Simulation summary

DFT (PBE) predicts that Mg4As2O9 (P-3) (at 6 GPa) has a conduction-band effective mass of 0.39 mₑ. DFT (PBEsol) gives Li$_2$GeWO$_6$ (No. 83) a conduction-band effective mass of 0.38 mₑ. DFT-LDA predicts that a freestanding sheet of Sb$_2$Ge$_3$O$_9$ (+1.5% in-plane uniaxial strain perpendicular to the shortest lattice vector) has a conduction-band effective mass of 5.40 mₑ. DFT (PBE) gives Ba2TiSnO6 (Pmm2) (-0.5% biaxial strain in the (010) plane) a conduction-band effective mass of 0.35 mₑ. DFT (PBE) gives Zn$_3$SeTe$_2$ (No. 156) a conduction-band effective mass of 0.08 mₑ. DFT (r2SCAN) gives CsYHgSe3 (Cmcm) a conduction-band effective mass of 0.27 mₑ. PBE+D3(BJ) predicts that W$_2$Mo$_2$SSe$_7$ (No. 8) (+1.5% (100) biaxial strain) (remark: doubtful) has a conduction-band effective mass of 0.55 mₑ. revPBE+D3(BJ) predicts that Li$_4$PCl (No. 166) (+2% biaxial strain parallel to (0001), zero out-of-plane strain) has a conduction-band effective mass of 0.37 mₑ.